First-principles data

O vacancy in the near-interface region of crystalline monoclinic ZrO2(001) on amorphous SiO2, site in the amorphous SiO2 film, 0.6 Å off interface 2, bonds to 1 silicon and 1 zirconium by r2SCAN meta-GGA (remark: one site in one model; a metastable level in HSE06; not converged with the cell's size; the same calculation in HSE06 missed its lab check) → transition level above valence band of monoclinic ZrO2 (+2/+1) 3.45 eV